hybrid DFT (HSE06) run on PdAu [C2/m], neutral vacant gold site, Pd-rich limit, 36-atom supercell (remark: doubtful: it includes the strain energy of another functional's geometry) finished: defect formation enthalpy ΔH_f = 1.18 eV
vdW-DF run on β-LiPb [Pm-3m], neutral Pb-on-Li antisite, 32-atom cell, Pb-rich finished: defect formation enthalpy ΔH_f = 0.55 eV
DFT (r2SCAN) run on CsScUSe5 [Cmcm], neutral vacant selenium site (5-fold site), 32-atom supercell, elemental reference states (remark: doubtful: it includes the strain energy of another functional's geometry) finished: defect formation enthalpy ΔH_f = 0.25 eV
hybrid DFT (HSE06) run on CaLa2Zn3 [P4/mmm], neutral Zn vacancy (next to 8 La), 24-atom cell, from the pure elements (remark: doubtful: it includes the strain energy of another functional's geometry) finished: defect formation enthalpy ΔH_f = 1.10 eV
SevenNet-l3i5 (machine-learned potential) run on AuCu3-type UPb3 [Pm-3m], neutral lead-on-uranium antisite, U-rich limit, 32-atom supercell (remark: not the ground state) finished: defect formation enthalpy ΔH_f = -0.04 eV
hybrid DFT (HSE06) run on Sn7Si5 [Pm], neutral vacant silicon site (site 4 of 5), Si-rich limit, 24-atom supercell (remark: doubtful: it includes the strain energy of another functional's geometry) finished: defect formation enthalpy ΔH_f = 2.26 eV
HSE06+D3(BJ) run on HfSn4S3Se7 [P3m1], neutral S-on-Se antisite (site 3 of 7), 45-atom cell, from the pure elements (remark: doubtful: it includes the strain energy of another functional's geometry) finished: defect formation enthalpy ΔH_f = -0.20 eV
hybrid DFT (HSE06) run on ZnGa5O8 [I-4m2], neutral zinc-on-gallium antisite (4-fold site), 28-atom supercell, elemental reference states (remark: doubtful: it includes the strain energy of another functional's geometry) finished: defect formation enthalpy ΔH_f = -1.94 eV
DFT (LDA) run on ordered Mg0.25Cd0.5Zn0.25O [P2/m], neutral cadmium-on-zinc antisite, 32-atom supercell, elemental reference states (remark: doubtful: it includes the strain energy of another functional's geometry) finished: defect formation enthalpy ΔH_f = 0.70 eV
mBEEF run on InSbSe3, neutral Se vacancy (next to 1 In and 2 Sb) in a sheet, 20-atom cell, from the pure elements (remark: doubtful: it includes the strain energy of another functional's geometry) finished: defect formation enthalpy ΔH_f = 1.56 eV
hybrid DFT (HSE06) run on MoCoP [Pnma], neutral vacant cobalt site, 24-atom supercell, elemental reference states (remark: doubtful: it includes the strain energy of another functional's geometry) finished: defect formation enthalpy ΔH_f = 1.22 eV
DFT (r2SCAN) run on K2ZrTaO6 [Fm-3m], neutral native zirconium interstitial, 40-atom supercell, elemental reference states finished: defect formation enthalpy ΔH_f = -8.78 eV